Simulation summary

- orthorhombic Ge1 O6 Si2 in C222, #21: HSE06@PBE computed energy gap 6.66 eV
- tetragonal Ba1 Ga3 Pt1(1 0 0) surface in I4mm, #107, 11.2 Å thick: HSE06 hybrid DFT computed energy gap 0.00 eV
- trigonal Al2 C2 La1(10$\bar{1}$1) surface in P$\bar{3}$m1, #164, 8.2 Å thick: DFT (PBEsol) computed energy gap 0.00 eV
- trigonal Br2 Cl3 Cs2 F1 in P3m1, #156: SCAN+rVV10 computed energy gap 3.03 eV